Computed values

Task: estimate the r2SCAN result for the W adatom on WSi2(101) (C11b, Si termination) (non-reconstructed surface, lowest-γ termination) (remark: not checked against measurements; a lower path may exist; uses lower magnetic states in which it wasn't relaxed; this ideal face wouldn't be stable in equilibrium).
Answer: Vineyard attempt frequency (across [010]) 12 THz and magnitude of the saddle's imaginary frequency (across [010]) 2.1 THz